Simulation summary

LiFeV2O7 (space group Cc) by HSE06 hybrid DFT -> HSE06-calculated average altermagnetic (AM) splitting of opposite-spin bands 0.034 eV
CoFeO3 (space group R3c) by a study of an altermagnet's splitting in HSE06 (with r2SCAN's k-mesh correction) (remark: from a coarse k-mesh) -> HSE06-calculated average altermagnetic (AM) splitting of opposite-spin bands 0.027 eV
PdCuO₂ (space group I4₁22) by a test of r2SCAN+U's magnetic order (no splitting calculated) (remark: not an altermagnet) -> HSE06-calculated average altermagnetic (AM) splitting of opposite-spin bands 0.000 eV
MoFeO₃ (space group R3c) by HSE06 hybrid DFT -> HSE06-calculated average altermagnetic (AM) splitting of opposite-spin bands 0.031 eV
Cu2Mn3Se4 (space group Pna21) by a study of an altermagnet's splitting in HSE06 (with r2SCAN's k-mesh correction) (remark: from a coarse k-mesh) -> HSE06-calculated average altermagnetic (AM) splitting of opposite-spin bands 0.017 eV
Mn₂YCaO₆ (space group Pmc2₁) by a test of r2SCAN's magnetic order (no splitting calculated) (remark: not an altermagnet) -> HSE06-calculated average altermagnetic (AM) splitting of opposite-spin bands 0.000 eV
RuCrBaH₆ (space group Cc) by HSE06 hybrid DFT -> HSE06-calculated average altermagnetic (AM) splitting of opposite-spin bands 0.122 eV
K3MnO3 (space group P21/c) by a test of r2SCAN's magnetic order (no splitting calculated) -> HSE06-calculated average altermagnetic (AM) splitting of opposite-spin bands 0.000 eV
Mn2MoO5 (space group I41/amd) by HSE06 hybrid DFT -> HSE06-calculated average altermagnetic (AM) splitting of opposite-spin bands 0.055 eV
Hf₂Mn₂Ba₄O₁₁ (space group P4₂/mmc) by HSE06 hybrid DFT -> HSE06-calculated average altermagnetic (AM) splitting of opposite-spin bands 0.221 eV
In₅Gd₃O₁₂ (space group Ia3̄d) by a test of r2SCAN's magnetic order (no splitting calculated) (remark: not an altermagnet, but too close in energy to one to be ranked) -> HSE06-calculated average altermagnetic (AM) splitting of opposite-spin bands 0.000 eV
YMn₂CmO₃Te₂ (space group C222) by HSE06 hybrid DFT -> HSE06-calculated average altermagnetic (AM) splitting of opposite-spin bands 0.159 eV